Calculations on an ordered monolayer of the alkyne C20H38 (R-C≡CH → RCC* + ½ H2, R = octadecyl) on bare NiAl(110) with optB88-vdW on rev-vdW-DF2 geometries (remark: not checked against measurements; a small difference, which magnifies errors) yield a reaction energy per added molecule (on going from 3.46 to 4.33 per nm², negative if favourable) of -3.7 eV.